Computed values

## delta-hafnium nitride, In at infinite dilution
r²SCAN results
remark: it replaces Hf; with a chemical potential of -1.16 eV for the replaced atom
dissolution energy from the elemental solute: 3.86 eV

## Ba3CaIr2O9 [#164], (0001) slab, terminated by a half layer of Ca over Ba
r²SCAN results
γ_surf: 1.21 J/m²